First-principles data

Ru3As7P5 (space group P1, No. 1); PBEsol (remark: without LO-TO splitting); ω_max(Γ) 424 1/cm